formula	space group	case	theory	result
orthorhombic VMo3B4	#36	Cmc21 order with 50% unlike pairs	PET-OMAD-S (machine-learned potential)	polycrystalline transverse sound velocity 4.529 km/s; elastic Debye temperature θ_D 698.0 K
monoclinic Ag7Zn3	#12	-	DFT-r2SCAN	average volume per atom 16 Å³/atom
monoclinic LaV2O6	#12	on the lattice of ScV2O6	DFT-r2SCAN	mean nearest-neighbor separation 1.798 Å; mean La-site bond distance (CN = 6) 2.358 Å
orthorhombic Co6Mg3Al2Si	#71	at 3 GPa	DFT-HSE06	average volume per atom 11 Å³/atom